First-principles data

monoclinic Rb3La2CeS6 (space group C2/m, #12)
functional: r²SCAN+rVV10
formation energy: -2.17 eV atom⁻¹

La (space group R-3m)
functional: r2SCAN
elastic stiffness C11: 44.4 GPa
elastic stiffness C12: 17.5 GPa
elastic stiffness C13: 9.9 GPa
elastic stiffness C33: 51.6 GPa
elastic stiffness C44: 12.7 GPa
elastic stiffness C14: 2.6 GPa

genthelvite (Zn4Be3Si3O12S)
functional: r2SCAN
r²SCAN energy gap without spin-orbit interaction: 4.72 eV

tetragonal Sc2FeNiC (space group P4/mmm, #123)
functional: r2SCAN
mean interband ε″ (800–2500 nm): 29